First-principles data

formula; space group; system; functional; average DOS within approximately ±0.2 eV of the Fermi level [states/eV per atom]; Fermi-surface average of v_F [10⁵ m/s]
Lu; P63/mmc; -0.75% uniaxial strain along [0001]; DFT (PBEsol); 1.702; 3.019